First-principles data

compound & symmetry & case & theory & remark & result \\
\hline
ordered Pb2SnSe0.5S0.5Te2 & C2 & - & r²SCAN & - & mean atomic volume 32.1 Å^3/atom \\
Ca2 La1 Nb1 O6 & R3 & at p = 4 GPa & HSE06 & - & computed energy band gap 5.32 eV \\
S2 Se4 Zr3 & R3 & at p = 1 GPa & HSE06+D3 & - & mean atomic volume 24.1 Å^3/atom \\
Ag2Cu & I4/mcm & - & HSE06 & - & electronic DOS in a window of about ±0.2 eV centered on the Fermi energy 0.263 states/eV per atom \\
Hg2 Mg1 S6 Zn3 & Cm & - & LDA & doubtful: it includes the strain energy of another functional's geometry & formation enthalpy -0.75 eV atom⁻¹ \\
Al1 As1 In2 N2 & P3m1 & - & HSE06 & doubtful: it includes the strain energy of another functional's geometry & formation enthalpy -0.18 eV atom⁻¹ \\
C3 Si5 & I-42m & ε_[001] = +1.5%, uniaxial & non-SCC DFTB (tight binding) & - & energy relative to the unstrained structure 1.630 meV atom⁻¹; tension-positive uniaxial stress 2.418 GPa \\
Al1 Hf2 & P-62m & - & SOGGA & - & lowest q = 0 optical phonon frequency ν_opt (minus sign if imaginary) 100.4 cm-1 \\